PET-MAD-S 1.6 (machine-learned potential) predicts that K2SiAs2 in Ibam, orthorhombic has a bulk modulus B of 23 GPa.
PET-OMAD-S (machine-learned potential) predicts that TaCu3 in Fm-3m has a bulk modulus B of 176 GPa.
PET-MAD-S 1.6 (machine-learned potential) gives La2GaTe in P4/mmm, tetragonal a bulk modulus B of 52 GPa.
PET-MAD-S 1.6 (machine-learned potential) predicts that ordered PbS0.6Se0.4 in Immm, orthorhombic has a bulk modulus B of 53 GPa.